formula	space group	system	functional	result
2H-MoS2	P63/mmc	K on Mo's site	DD-RSH-CAM	photoluminescence linewidth at room temperature for recombination of a conduction-band electron with the defect in charge state -1 0.23 eV
hafnon (hafnium silicate)	-	complex of yttrium incorporated on the hafnium sublattice and titanium incorporated on the hafnium sublattice	PBE0	donor level (0/+) above E_v 0.81 eV; acceptor level (−/0) above E_v 0.87 eV; double acceptor level (2−/−) above E_v 4.52 eV; triple acceptor level (3−/2−) above E_v 7.10 eV
Sc3IrZn2(1 3 0) slab	Cmmm	outermost layer half a layer of Sc, subsurface IrZn2	r2SCAN	work function 3.01 eV
Ba3Zn2As4	C2/m	neutral barium-site vacancy, lattice site 2a (0 0 0), μ_Ba at the Ba-rich limit	r2SCAN+rVV10	formation energy E_f 3.78 eV